First-principles data

| formula | space group | method | result |
|---|---|---|---|
| BaSc2(SeO3)4 | P-1 | DFT-r2SCAN | elastic constant (C24) 13.7 GPa; elastic constant (C25) -2.9 GPa; elastic constant (C26) -1.9 GPa; elastic constant (C34) 12.2 GPa; elastic constant (C35) 8.6 GPa; elastic constant (C36) 8.4 GPa |
| RbLuMgTe3 | P21/m | r²SCAN+rVV10 | electrons per atom (filled shells, Rb 4p) 6.0; band centre from the valence band top (filled shells, Rb 4p) -11.12 eV; electrons per atom (filled shells, Lu 5d) 1.9; electrons per atom (filled shells, Lu 4f) 14; band centre from the valence band top (filled shells, Lu 4f) -4.82 eV; electrons per atom (filled shells, Te 5s) 1.8 |
| Ba6PdAu2 | Pnnm | DFT-r2SCAN | electrons per atom (filled shells, Ba 5p) 6.0; band centre from the Fermi level (filled shells, Ba 5p) -14.54 eV; electrons per atom (filled shells, Pd 4d) 9.7; band centre from the Fermi level (filled shells, Pd 4d) -3.00 eV; electrons per atom (filled shells, Au 5d) 9.8; band centre from the Fermi level (filled shells, Au 5d) -4.85 eV |
| alforsite (Ba5(PO4)3Cl) | - | DFT-r2SCAN | electrons per atom (filled shells, Cl 3p) 5.8; band centre from the valence band top (filled shells, Cl 3p) -1.77 eV |